Relaxed structures from a DFT study of Si on As's site at the Ga core of the Frank partial of vacancy type in GaAs (F-43m)

They can include metastable forms and reference structures, such as a clean host or a free molecule. Learned potentials proposed many of the starting structures, and made any amorphous part.

The defect in the dipole's cell (As307Ga308Si, net moment 0.6 μB), relaxed in r2SCAN:
616
Lattice="21.3215 -21.2769 -1.8854 20.0624 21.2769 1.9412 0 0 16.0337" pbc="T T T"
As 23.966 -11.877 0.049
Ga 26.284 -11.043 0.027
As 26.288 -8.585 0.032
Ga 28.535 -7.616 0.006
As 33.071 -7.448 0.033
Ga 7.864 -6.639 0.043
Ga 35.277 -6.242 0.049
As 28.506 -5.207 0.019
Ga 24.008 -4.544 0.04
As 7.915 -4.17 0.032
Ga 30.558 -3.891 0.046
Ga 10.278 -3.616 -0.032
Ga 3.349 -2.955 0.03
As 24.11 -2.11 0.039
Ga 29.561 -1.686 0.032
Ga 26.376 -1.222 0.024
As 3.496 -0.471 0.042
As 37.704 -0.35 0.04
As 19.099 -18.349 0.091
Ga 21.481 -17.585 0.093
As 21.579 -15.12 0.072
Ga 23.935 -14.341 0.059
Ga 16.942 -14.104 0.077
As 16.999 -11.637 0.071
Ga 19.345 -10.95 0.065
Ga 12.431 -10.404 0.078
As 19.377 -8.499 0.063
As 12.444 -7.947 0.09
Ga 21.699 -7.756 0.052
Ga 14.814 -7.39 0.06
As 21.707 -5.31 0.053
As 14.847 -4.958 0.062
Ga 17.193 -4.326 0.068
As 35.269 -3.732 0.07
Ga 37.626 -2.844 0.053
As 17.249 -1.908 0.091
Ga 19.564 -1.171 0.069
Ga 12.704 -0.594 0.095
Ga 35.326 0.484 0.109
Ga 14.956 2.121 0.218
As 12.602 1.737 0.87
Ga 9.47 7.57 1.786
As 7.358 6.184 1.938
As 14.092 7.661 1.924
As 9.532 10.029 1.875
As 16.307 11.029 1.95
Ga 11.682 11.34 1.912
Ga 27.455 -14.291 2.034
As 27.472 -11.789 2.039
Ga 29.683 -10.622 2.013
As 29.759 -8.161 2.029
Ga 25.147 -7.771 2.038
Ga 31.886 -6.775 2.04
As 25.146 -5.319 2.041
Ga 27.404 -4.39 2.024
As 31.906 -4.269 2.038
As 4.504 -3.834 2.032
Ga 6.892 -3.165 2.034
Ga 34.044 -2.809 2.046
As 27.733 -1.961 2.028
Ga 23.003 -1.248 2.047
As 7.173 -0.652 2.023
Si 34.07 -0.302 2.04
Ga 4.811 0.317 2.021
Ga 31.963 0.944 2.029
As 22.993 1.179 2.044
Ga 25.301 1.953 2.029
As 4.966 2.819 2.01
As 32.154 3.46 2.02
Ga 7.372 3.607 2.017
Ga 34.541 4.02 2.024
As 25.306 4.361 2.021
As 18.539 4.525 2.044
Ga 27.654 4.923 2.018
Ga 20.828 5.305 2.025
As 34.65 6.514 2.013
As 27.727 7.359 2.003
As 20.846 7.744 1.992
Ga 30.108 7.862 2.007
Ga 23.161 8.482 1.995
Ga 16.338 8.589 1.962
As 30.124 10.321 1.999
As 23.187 10.925 1.981
Ga 25.528 11.606 1.987
Ga 18.612 11.871 1.964
As 25.562 14.053 1.977
As 18.635 14.325 1.955
Ga 20.974 15.107 1.965
As 21.042 17.565 1.959
As 22.676 -18.408 2.101
Ga 17.925 -17.495 2.092
As 25.115 -15.149 2.066
As 18.061 -15.014 2.08
Ga 20.419 -14.28 2.077
As 20.477 -11.816 2.068
As 13.545 -11.336 2.071
Ga 22.812 -11.048 2.056
Ga 15.898 -10.718 2.074
As 22.838 -8.589 2.053
As 15.921 -8.266 2.075
As 8.958 -7.565 2.055
Ga 18.269 -7.623 2.068
Ga 11.309 -6.962 2.064
As 18.294 -5.185 2.073
As 11.324 -4.477 2.07
Ga 20.609 -4.453 2.06
Ga 13.734 -4.113 2.068
As 20.694 -2.017 2.063
As 13.708 -1.718 2.076
Ga 16.086 -1.072 2.082
Ga 38.938 0.442 2.051
As 16.258 1.319 2.094
Ga 18.525 2.096 2.062
Ga 13.992 5.266 2.127
As 11.569 4.747 2.537
As 12.745 1.5 3.386
As 10.848 6.885 3.662
Ga 12.894 8.284 3.906
As 12.891 10.719 3.923
As 15.145 14.255 3.943
As 17.496 17.603 3.948
As 19.966 20.877 3.948
Ga 26.272 -11.042 4.044
As 26.28 -8.582 4.046
As 12.447 -7.936 4.045
Ga 28.511 -7.583 4.025
As 33.076 -7.46 4.039
As 28.493 -5.184 4.037
Ga 24.012 -4.546 4.048
Ga 30.556 -3.888 4.027
As 35.269 -3.733 4.027
Ga 3.35 -2.959 4.028
Ga 29.559 -1.685 4.02
Ga 26.378 -1.228 4.041
As 3.501 -0.475 4
Ga 1.159 0.394 3.995
As 30.535 0.512 4.021
Ga 35.326 0.485 3.972
As 26.403 1.153 4.044
Ga 21.864 2.019 4.048
Ga 15.04 2.116 4.029
As 8.553 2.614 4.045
As 35.618 3.035 4.033
Ga 3.743 3.65 3.995
As 28.742 4.117 4.042
As 21.917 4.453 4.036
Ga 31.135 4.472 4.028
Ga 24.225 5.193 4.04
Ga 17.433 5.35 4.046
As 31.211 6.935 4.017
Ga 33.577 7.478 4.017
As 24.274 7.623 4
As 17.439 7.782 3.987
Ga 26.615 8.276 3.986
Ga 19.736 8.589 3.997
As 26.642 10.711 3.986
As 19.748 11.036 3.975
Ga 29.018 11.251 3.999
Ga 15.132 11.781 3.952
Ga 22.075 11.799 3.982
As 22.118 14.255 3.972
Ga 24.471 14.97 3.982
Ga 17.462 15.137 3.956
Ga 19.863 18.401 3.957
As 19.105 -18.347 4.099
Ga 21.488 -17.587 4.106
As 21.578 -15.122 4.084
Ga 23.932 -14.345 4.074
Ga 16.942 -14.111 4.081
As 23.959 -11.879 4.063
As 16.999 -11.643 4.075
Ga 19.345 -10.953 4.072
Ga 12.438 -10.392 4.06
As 19.378 -8.501 4.07
Ga 21.701 -7.758 4.06
Ga 14.813 -7.37 4.085
Ga 7.857 -6.635 4.059
Ga 35.278 -6.243 4.057
As 21.71 -5.312 4.062
As 14.838 -4.932 4.095
Ga 17.19 -4.323 4.078
As 7.9 -4.162 4.063
Ga 37.625 -2.843 4.063
As 24.111 -2.113 4.053
As 17.249 -1.904 4.068
Ga 19.564 -1.165 4.057
Ga 12.709 -0.785 4.135
As 37.703 -0.349 4.062
Ga 8.246 0.112 4.148
As 19.564 1.265 4.092
As 15.17 4.51 4.088
Ga 10.268 -3.64 4.177
Ga 11.026 3.093 4.251
As 10.353 -1.222 4.815
Ga 28.62 1.823 4.801
Ga 9.555 7.329 5.786
As 9.597 9.877 5.83
As 7.346 6.147 5.9
As 13.993 7.53 5.939
Ga 11.683 11.319 5.925
Ga 27.49 -14.312 6.047
As 27.487 -11.805 6.035
Ga 29.714 -10.667 5.955
As 29.772 -8.189 6.001
Ga 31.888 -6.778 6.034
Ga 27.404 -4.382 6.044
As 31.889 -4.259 6.039
As 4.468 -3.849 6.041
Ga 34.087 -2.936 6.042
As 27.748 -1.955 6.045
As 34.139 -0.333 6.047
Ga 4.664 0.338 6.03
Ga 31.938 0.855 6.027
Ga 25.226 1.913 6.037
As 4.95 2.821 5.999
As 32.157 3.406 6.026
Ga 7.372 3.599 6.017
Ga 34.533 4.015 6.024
As 25.346 4.343 6.027
Ga 27.678 5.06 6.022
Ga 20.811 5.294 6.041
As 34.647 6.508 6.026
As 27.713 7.459 6.011
As 20.858 7.736 5.998
Ga 30.111 7.882 6.013
Ga 16.251 8.521 5.98
Ga 23.171 8.483 6.002
As 30.132 10.337 6.007
As 23.189 10.924 5.989
As 16.282 10.983 5.961
Ga 25.533 11.587 5.995
Ga 18.591 11.848 5.974
As 25.561 14.04 5.989
As 18.625 14.309 5.962
Ga 20.967 15.099 5.972
As 21.04 17.56 5.961
As 22.69 -18.407 6.114
Ga 17.933 -17.497 6.1
As 25.134 -15.149 6.075
As 18.057 -15.014 6.089
Ga 20.415 -14.281 6.086
As 20.474 -11.816 6.078
As 13.535 -11.316 6.078
Ga 22.808 -11.046 6.067
Ga 15.897 -10.732 6.079
As 22.836 -8.587 6.065
As 15.922 -8.285 6.077
Ga 25.145 -7.766 6.051
As 8.972 -7.572 6.061
Ga 18.267 -7.629 6.075
Ga 11.358 -7.091 6.077
As 25.147 -5.315 6.054
As 18.29 -5.193 6.078
As 11.41 -4.662 6.084
Ga 20.604 -4.46 6.066
Ga 13.745 -4.009 6.101
Ga 6.834 -3.166 6.064
As 20.665 -2.026 6.068
As 13.858 -1.565 6.143
Ga 22.978 -1.258 6.054
Ga 16.207 -1.03 6.089
As 6.924 -0.636 6.084
Ga 38.959 0.446 6.052
As 22.946 1.168 6.05
As 16.057 1.373 6.135
Ga 18.39 2.111 6.08
As 18.51 4.537 6.07
Ga 13.895 5.08 6.074
As 12.108 3.435 6.385
As 10.384 -1.186 7.343
Ga 28.617 1.83 7.272
As 10.703 6.864 7.843
Ga 12.827 8.206 7.936
As 12.873 10.669 7.934
As 15.141 14.245 7.949
Ga 26.285 -11.043 8.044
As 26.289 -8.585 8.048
Ga 28.536 -7.618 8.021
As 33.069 -7.448 8.046
As 28.508 -5.209 8.037
As 7.915 -4.169 8.048
Ga 30.557 -3.888 8.045
Ga 10.278 -3.615 7.985
Ga 3.351 -2.956 8.047
Ga 26.37 -1.223 8.036
Ga 8.334 0.208 7.963
Ga 1.161 0.396 8.035
As 30.537 0.499 8.036
As 26.402 1.157 8.033
As 8.584 2.823 8.045
As 35.615 3.041 8.037
Ga 3.765 3.65 8.005
As 28.74 4.125 8.012
As 21.925 4.451 8.04
Ga 31.133 4.474 8.013
Ga 24.23 5.192 8.013
As 31.211 6.937 8.017
Ga 33.573 7.492 8.023
As 24.271 7.622 8.012
As 17.447 7.782 7.982
Ga 26.612 8.274 8.031
Ga 19.742 8.586 7.991
As 26.639 10.707 8.011
As 19.749 11.033 7.98
Ga 29.012 11.248 8.01
Ga 15.112 11.764 7.957
Ga 22.073 11.795 7.989
As 22.11 14.248 7.979
Ga 24.459 14.96 7.987
Ga 17.462 15.131 7.964
As 17.502 17.601 7.952
Ga 19.874 18.403 7.965
As 19.997 20.879 7.958
As 19.104 -18.346 8.108
Ga 21.489 -17.584 8.11
As 21.58 -15.119 8.089
Ga 23.935 -14.341 8.076
Ga 16.945 -14.106 8.094
As 23.966 -11.877 8.066
As 16.998 -11.639 8.087
Ga 19.344 -10.952 8.082
Ga 12.431 -10.403 8.095
As 19.376 -8.501 8.08
As 12.444 -7.947 8.107
Ga 21.698 -7.757 8.069
Ga 14.814 -7.39 8.076
Ga 7.865 -6.639 8.06
Ga 35.278 -6.255 8.066
As 21.706 -5.311 8.07
As 14.846 -4.958 8.078
Ga 24.007 -4.545 8.058
Ga 17.193 -4.326 8.085
As 35.28 -3.733 8.063
Ga 37.639 -2.85 8.07
As 24.106 -2.111 8.056
As 17.248 -1.908 8.107
Ga 29.545 -1.695 8.052
Ga 19.564 -1.171 8.085
Ga 12.704 -0.594 8.112
As 3.499 -0.471 8.06
As 37.71 -0.355 8.064
Ga 35.354 0.508 8.057
As 19.569 1.26 8.053
Ga 21.866 2.017 8.054
As 15.112 4.525 8.118
Ga 17.389 5.352 8.079
Ga 14.956 2.121 8.235
Ga 10.727 4.358 8.16
As 12.601 1.738 8.887
Ga 9.47 7.57 9.803
As 14.092 7.66 9.94
As 9.532 10.028 9.891
Ga 11.683 11.338 9.928
Ga 29.684 -10.624 10.03
As 29.759 -8.161 10.046
Ga 27.406 -4.391 10.04
As 4.505 -3.834 10.049
As 27.728 -1.96 10.045
As 7.175 -0.652 10.04
Ga 4.814 0.317 10.037
Ga 31.88 0.987 10.046
Ga 25.297 1.953 10.046
As 4.968 2.819 10.027
As 32.158 3.473 10.037
Ga 7.373 3.607 10.034
Ga 34.545 4.025 10.04
As 25.305 4.361 10.038
Ga 27.653 4.927 10.035
Ga 20.827 5.305 10.042
As 7.358 6.184 9.954
As 34.65 6.515 10.03
As 27.726 7.362 10.02
As 20.846 7.744 10.009
Ga 30.107 7.861 10.023
Ga 23.161 8.482 10.012
Ga 16.339 8.587 9.98
As 30.124 10.321 10.015
As 23.187 10.925 9.998
As 16.308 11.027 9.966
Ga 25.527 11.606 10.004
Ga 18.613 11.869 9.981
As 25.562 14.053 9.994
As 18.637 14.323 9.971
Ga 20.976 15.106 9.982
As 21.044 17.565 9.975
As 22.678 -18.408 10.119
Ga 17.935 -17.498 10.113
As 25.116 -15.148 10.083
As 18.06 -15.016 10.099
Ga 20.419 -14.282 10.095
Ga 27.456 -14.291 10.051
As 20.476 -11.817 10.085
As 27.472 -11.789 10.056
As 13.545 -11.336 10.088
Ga 22.811 -11.049 10.073
Ga 15.898 -10.719 10.091
As 22.838 -8.59 10.07
As 15.92 -8.267 10.092
Ga 25.147 -7.771 10.055
As 8.958 -7.565 10.071
Ga 18.268 -7.623 10.085
Ga 11.309 -6.961 10.081
Ga 31.891 -6.784 10.056
As 25.147 -5.32 10.058
As 18.293 -5.186 10.089
As 11.324 -4.477 10.087
Ga 20.608 -4.454 10.077
As 31.886 -4.267 10.055
Ga 13.734 -4.113 10.084
Ga 6.893 -3.165 10.051
Ga 34.063 -2.928 10.063
As 20.692 -2.017 10.079
As 13.708 -1.718 10.093
Ga 22.999 -1.247 10.064
Ga 16.086 -1.072 10.099
As 34.07 -0.306 10.057
Ga 38.947 0.45 10.068
As 22.989 1.18 10.06
As 16.257 1.319 10.111
Ga 18.524 2.096 10.079
As 18.539 4.525 10.06
Ga 13.993 5.266 10.144
As 11.569 4.747 10.553
As 12.745 1.5 11.404
As 10.848 6.885 11.679
Ga 12.895 8.283 11.923
As 12.891 10.718 11.94
Ga 28.512 -7.585 12.043
Ga 3.352 -2.959 12.045
Ga 29.543 -1.693 12.035
As 3.504 -0.476 12.016
Ga 1.163 0.395 12.012
Ga 15.04 2.116 12.046
Ga 3.745 3.65 12.012
As 31.212 6.935 12.034
Ga 33.577 7.478 12.038
As 24.273 7.623 12.017
As 17.439 7.781 12.004
Ga 26.614 8.277 12.003
Ga 19.736 8.588 12.014
As 26.642 10.711 12.002
As 19.749 11.035 11.992
Ga 29.017 11.251 12.016
Ga 15.133 11.777 11.969
Ga 22.076 11.799 11.999
As 15.148 14.252 11.96
As 22.12 14.254 11.989
Ga 24.473 14.97 11.999
Ga 17.467 15.132 11.973
As 17.502 17.599 11.965
Ga 19.87 18.4 11.974
As 19.969 20.876 11.965
As 19.105 -18.347 12.121
Ga 21.488 -17.587 12.124
As 21.578 -15.122 12.102
Ga 23.932 -14.345 12.091
Ga 16.942 -14.111 12.102
As 23.959 -11.879 12.08
As 16.999 -11.643 12.092
Ga 19.345 -10.953 12.09
Ga 26.272 -11.043 12.061
Ga 12.438 -10.392 12.077
As 26.28 -8.582 12.062
As 19.378 -8.502 12.087
As 12.447 -7.936 12.062
Ga 21.701 -7.758 12.076
As 33.075 -7.461 12.06
Ga 14.813 -7.37 12.102
Ga 7.858 -6.635 12.076
Ga 35.28 -6.256 12.075
As 21.709 -5.312 12.078
As 28.494 -5.186 12.053
As 14.838 -4.933 12.111
Ga 24.011 -4.547 12.065
Ga 17.189 -4.323 12.095
As 7.9 -4.162 12.08
Ga 30.555 -3.886 12.061
As 35.28 -3.734 12.068
Ga 37.639 -2.849 12.08
As 24.107 -2.113 12.069
As 17.248 -1.904 12.085
Ga 19.563 -1.165 12.074
Ga 26.373 -1.228 12.062
As 37.709 -0.353 12.072
As 30.539 0.498 12.057
Ga 35.354 0.51 12.057
As 26.401 1.152 12.058
As 19.563 1.265 12.109
Ga 21.862 2.02 12.066
As 8.553 2.614 12.063
As 35.616 3.044 12.051
As 28.741 4.119 12.058
As 15.17 4.509 12.105
As 21.917 4.454 12.053
Ga 31.132 4.473 12.059
Ga 24.225 5.193 12.057
Ga 17.433 5.349 12.063
Ga 10.268 -3.64 12.194
Ga 12.709 -0.786 12.152
Ga 8.247 0.112 12.165
Ga 11.026 3.093 12.268
As 10.353 -1.222 12.833
Ga 28.617 1.828 12.815
Ga 9.555 7.328 13.803
As 9.597 9.877 13.848
As 7.346 6.147 13.917
Ga 11.683 11.316 13.942
Ga 29.714 -10.667 13.973
As 29.772 -8.189 14.02
Ga 4.664 0.338 14.047
As 4.95 2.821 14.016
As 32.157 3.406 14.05
Ga 7.372 3.599 14.034
As 25.346 4.343 14.043
Ga 27.678 5.06 14.041
As 34.647 6.508 14.043
As 13.993 7.53 13.956
As 27.713 7.459 14.027
As 20.858 7.736 14.015
Ga 30.111 7.881 14.032
Ga 16.251 8.52 13.997
Ga 23.171 8.482 14.019
As 30.132 10.337 14.023
As 23.189 10.923 14.006
As 16.283 10.981 13.978
Ga 25.533 11.586 14.013
Ga 18.592 11.846 13.991
As 25.561 14.039 14.007
As 18.627 14.307 13.98
Ga 20.969 15.098 13.988
As 21.042 17.559 13.979
As 22.688 -18.407 14.132
Ga 17.923 -17.494 14.12
As 25.134 -15.15 14.092
As 18.058 -15.012 14.108
Ga 20.415 -14.28 14.104
Ga 27.49 -14.312 14.064
As 20.475 -11.815 14.095
As 27.487 -11.805 14.052
As 13.535 -11.315 14.095
Ga 22.808 -11.046 14.084
Ga 15.897 -10.731 14.096
As 22.837 -8.587 14.081
As 15.922 -8.285 14.094
Ga 25.145 -7.766 14.067
As 8.972 -7.572 14.078
Ga 18.267 -7.628 14.092
Ga 11.358 -7.091 14.094
Ga 31.888 -6.778 14.058
As 25.147 -5.315 14.07
As 18.29 -5.193 14.095
As 11.41 -4.663 14.101
Ga 20.604 -4.46 14.083
Ga 27.404 -4.382 14.06
As 31.888 -4.26 14.066
Ga 13.745 -4.009 14.118
As 4.468 -3.849 14.059
Ga 6.834 -3.166 14.081
Ga 34.087 -2.936 14.082
As 20.665 -2.026 14.086
As 27.748 -1.955 14.059
Ga 22.978 -1.258 14.072
Ga 16.207 -1.03 14.106
As 6.924 -0.636 14.101
As 34.139 -0.332 14.067
Ga 38.96 0.446 14.083
Ga 31.939 0.856 14.068
As 22.947 1.168 14.066
Ga 25.227 1.913 14.053
Ga 18.39 2.111 14.097
Ga 34.533 4.015 14.062
As 18.51 4.537 14.087
Ga 13.895 5.08 14.091
Ga 20.811 5.294 14.058
As 13.858 -1.565 14.16
As 16.057 1.373 14.152
As 12.107 3.435 14.402
Ga 28.621 1.825 15.285
As 10.383 -1.186 15.36
As 10.703 6.864 15.86
Ga 8.333 0.208 15.981
As 26.404 1.158 16.047
Ga 3.763 3.65 16.022
As 28.741 4.123 16.027
Ga 31.135 4.473 16.044
Ga 24.23 5.191 16.03
As 31.211 6.937 16.034
Ga 33.573 7.492 16.043
As 24.271 7.622 16.029
As 17.447 7.782 15.999
Ga 12.827 8.206 15.953
Ga 26.613 8.272 16.049
Ga 19.742 8.586 16.009
As 12.873 10.669 15.952
As 26.639 10.707 16.028
As 19.749 11.033 15.997
Ga 29.012 11.248 16.027
Ga 15.112 11.764 15.973
Ga 22.073 11.794 16.006
As 15.141 14.245 15.969
As 22.11 14.248 15.997
Ga 24.459 14.959 16.004
Ga 17.462 15.132 15.979
As 17.502 17.601 15.975
Ga 19.874 18.403 15.981
As 19.998 20.879 15.97
Ga 1.157 0.395 16.053
As 30.533 0.512 16.072
As 19.57 1.26 16.071
Ga 21.868 2.017 16.072
As 8.584 2.823 16.062
As 35.618 3.032 16.055
As 15.112 4.525 16.135
As 21.925 4.451 16.057
Ga 17.389 5.352 16.096
Ga 10.727 4.358 16.177
